Simulation summary

r²SCAN-L run on Sr3Cu2O5 (space group Immm) finished: theoretical VBM–CBM gap = 0.00 eV
DFT (r2SCAN) run on Au2ZnGeTe4 (space group I-42m) finished: D_calc = 7.190 g cm⁻³, average distance from each atom to its closest neighbor = 2.681 Å, length of lattice vector a = 6.191 Å, cell length c = 12.56 Å, avg. NN distance at the Au site (4 neighbors) = 2.709 Å
r²SCAN+D3(BJ)-ATM+SOC run on Bi2Te3-type diindium tritelluride, +4.5% strain applied along the [112̄0] axis finished: density of electronic states g(E) within roughly 0.2 eV on either side of the Fermi level = 0.254 states/eV per atom
DFT-PBEsol run on TiSe (space group P4/mmm) finished: incompressibility = 132 GPa
r²SCAN+D3(BJ) run on BClBrI (space group P21/m) finished: min. optical phonon freq. at Γ (imag. as negative) = 22.01 1/cm
r²SCAN+SOC run on CaCuIn₅ (space group #123) finished: volume per atom = 23.6 A^3/atom
DFT-PBEsol run on Li₅AgCu₄ (space group #65) finished: density of electronic states g(E) within roughly 0.4 eV on either side of the Fermi level = 0.321 states/eV per atom, Γ-point frequency of the computational cell's topmost phonon branch = 448.9 1/cm
DFT-PBEsol run on AlVW (space group P3m1) finished: theoretical VBM–CBM gap = 0.00 eV
DFT-PBEsol run on Na₂LiOCl (space group #123) finished: static dielectric constant = 10.5
hybrid DFT (HSE06) run on ZnSeF (space group #5), ε_biax = +0.8% in the (001) plane (remark: without LO-TO splitting) finished: highest-frequency Γ mode without LO–TO splitting = 497 1/cm
SevenNet-0 (machine-learned potential) run on Ag₂ZnTiS₄ (space group #82) finished: incompressibility = 50 GPa
SOGGA run on Sc2InGa3N6 (space group Pm) finished: theoretical VBM–CBM gap = 0.46 eV
SevenNet-0 (machine-learned potential) run on Mg₂YCu₂ (space group #139) finished: incompressibility = 56 GPa
DFT-PBEsol run on BaCaCu₄Si₄ (space group #65), fixed BaCaAu₄Si₄ cell finished: density of electronic states g(E) within roughly 0.2 eV on either side of the Fermi level = 0.398 states/eV per atom
HSE06+D3 run on Au₂N₂C₂SO (space group #6), ε_biax = +1% in the (001) plane finished: theoretical direct band gap = 3.350 eV
hybrid DFT (HSE06) run on CaZn₂SeO₆ (space group #148), fixed CaZn₂TeO₆ cell finished: theoretical VBM–CBM gap = 3.57 eV